Simulation summary

Task: estimate the transition-state theory on optB88-vdW//r²SCAN+rVV10 (no better than guessing on published processes) result for the initial uptake of HfCl4 after the inhibitor 3-hexyne (100 Pa; a full layer wherever it stays) on clean Cu(111) compared with amorphous HfO2 with an OH density of 6.7 nm⁻² (at 10 Pa precursor) (remark: r2SCAN+rVV10 missed its lab check on sticking probabilities; first steps on ideal surfaces, not a film's selectivity; one patch of a glass that a learned potential made; the limits are for a further step that takes 1 s or no time; this approach missed its lab check on selectivity; uptake on Cu(111) is rough; uptake on HfO2 may be too high).
Answer: lower bound on log10(r_uptake on Cu(111) / r_uptake on HfO2) at 150 °C -8.1, lower bound on log10(r_uptake on Cu(111) / r_uptake on HfO2) at 250 °C -9.6, lower bound on log10(r_uptake on Cu(111) / r_uptake on HfO2) at 350 °C -10.6, upper bound for the uptake rate on Cu(111) relative to that on HfO2, as log10, at 150 °C 0.0, upper bound for the uptake rate on Cu(111) relative to that on HfO2, as log10, at 250 °C 0.0 and upper bound for the uptake rate on Cu(111) relative to that on HfO2, as log10, at 350 °C 0.0